Simulation summary

Task: estimate the r²SCAN result for Ir2La3Ge4 [C2/m].
Answer: ⟨V_Bader⟩(La) 22.0 Å^3, ⟨V_Bader⟩(Ir) 26.9 Å^3 and ⟨V_Bader⟩(Ge) 21.8 Å^3